First-principles data

TaV3Pd4 [Pmm2]
functional: MS0
ΔH_f: -0.3 eV atom⁻¹

HgSnSTe [P21/m]
functional: PBEsol
ΔH_f: -0.2 eV atom⁻¹

trigonal Pt2S2Se4Zr [#164]
functional: r2SCAN+D3(BJ)
ΔH_f: -0.9 eV atom⁻¹

Ca2In [Cmcm]
functional: r2SCAN+rVV10
remark: doubtful: it includes the strain energy of another functional's geometry
ΔH_f: -0.4 eV atom⁻¹